a-In–Ga–Zn–O with cation ratio In:Ga:Zn = 3:1:1, O atom (neighbours Ga at 1.87 Å (which has 4 O), In at 2.09 Å (5 O), In at 2.16 Å (5 O)), pristine structure from quench run 6, 1 eV line broadening, absolute energy scale set by the measured peak of ZnO by r2SCAN with a full core hole (remark: not checked against measurements; a learned potential made the glass) => peak cross-section of the O K-edge absorption (1st of 4 peaks) 1.05 Mb, peak cross-section of the O K-edge absorption (2nd of 4 peaks) 0.93 Mb, peak cross-section of the O K-edge absorption (3rd of 4 peaks) 0.48 Mb, peak cross-section of the O K-edge absorption (4th of 4 peaks) 0.44 Mb